Computed values

Formula & Symmetry & System & Method & Remark & Result \\
\hline
Hf$_{2}$Nb$_{2}$C$_{3}$N & Pmmm & - & PET-OMat-S (machine-learned potential) & - & lowest Γ-point phonon frequency excluding acoustic modes (imaginary reported as negative) 120.0 1/cm \\
RbK2InCl4 & P2/m & -1.5% biaxial strain in the (001) plane & DFT (r2SCAN) & - & lowest Γ-point phonon frequency excluding acoustic modes (imaginary reported as negative) 27.87 1/cm; ε$_{∞}$ (isotropic average) 2.753; long-wavelength index of refraction (isotropic average) 1.659 \\
Al$_{6}$As$_{5}$Sb & P3m1 & (0001) in-plane biaxial strain of +3% & DFT (PBEsol) & - & lowest Γ-point phonon frequency excluding acoustic modes (imaginary reported as negative) 40.38 1/cm; average lattice thermal conductivity at 300 K 32.18 W/mK; phonon thermal conductivity perpendicular to the c-axis at 300 K 39.17 W/mK; average κ$_{L}$ at 300 K (isotopically pure) 32.38 W/mK \\
MgCu$_{2}$VTe$_{4}$ & I-42m & in the MgCu$_{2}$SnTe$_{4}$ lattice & PET-OMat-S (machine-learned potential) & - & lowest Γ-point phonon frequency excluding acoustic modes (imaginary reported as negative) 56.14 1/cm \\
AgHS & Aem2 & (100) in-plane biaxial strain of +0.75% & DFT-LDA & doubtful: it relaxed to a cell whose proportions differ from the given one's by over 8% & lowest Γ-point phonon frequency excluding acoustic modes (imaginary reported as negative) 53.15 1/cm \\
Sc$_{2}$O$_{2}$Se & P-3m1 & - & GAM & - & lowest Γ-point phonon frequency excluding acoustic modes (imaginary reported as negative) 117.8 1/cm \\
Ga$_{4}$AsSb$_{3}$ & Pmm2 & in the In$_{4}$AsSb$_{3}$ lattice & DFT (r2SCAN) & - & lowest Γ-point phonon frequency excluding acoustic modes (imaginary reported as negative) 58.52 1/cm \\
AgTaPt$_{2}$ & Pmm2 & - & PET-OMAD-S (machine-learned potential) & - & lowest Γ-point phonon frequency excluding acoustic modes (imaginary reported as negative) 65.63 1/cm \\
Ta3Mo5 & Amm2 & - & PET-OMat-S (machine-learned potential) & - & lowest Γ-point phonon frequency excluding acoustic modes (imaginary reported as negative) 115.2 1/cm \\
TiV$_{3}$ & P4/nmm & - & DFT (PBEsol) & - & lowest Γ-point phonon frequency excluding acoustic modes (imaginary reported as negative) 37.85 1/cm \\
Au$_{2}$Cu & P4/nmm & - & EAM (force field) & - & lowest Γ-point phonon frequency excluding acoustic modes (imaginary reported as negative) 48.28 1/cm \\
Cd3ZnO4 & P-43m & +0.5% biaxial strain in the (110) plane & MACE-MPA-0+D3(BJ) (machine-learned potential) & - & lowest Γ-point phonon frequency excluding acoustic modes (imaginary reported as negative) 68.81 1/cm \\